DFT results

- NiPt2Ag5 [Cmmm]: LDA (remark: doubtful: it includes the strain energy of another functional's geometry) energy of mixing ΔE_mix (reference states: Pt3Ag5 and Ni3Ag5, both in space group Cmmm) -15.14 meV/atom